Calculated properties

Compound  Case  Method  Remark  Segregation energy relative to a substitutional site in bulk Au (negative = favorable segregation) [eV]
Pb-doped Au Σ5 (310)[001] symmetric tilt grain boundary (fcc)  Au substitutional site, 1.4 Å off the boundary plane, 1 solute/0.54 nm²  DFT-r2SCAN  this method missed its lab check  -0.95